{"formula": "TiIrSi2", "sg": "P21/m", "case": "+1% biaxial strain in the (001) plane", "xc": "PET-MAD-S 1.6 (machine-learned potential)", "strain-induced change in total energy [meV/atom]": 1.826, "avg. in-plane stress (+ = tension) [GPa]": 2.084}
{"formula": "BaPbSn2O6", "sg": "P4/mmm", "case": "ε_[110] = -1.6%, uniaxial", "xc": "GGA-PBEsol", "strain-induced change in total energy [meV/atom]": 2.669, "uniaxial stress (tension positive) [GPa]": -3.765}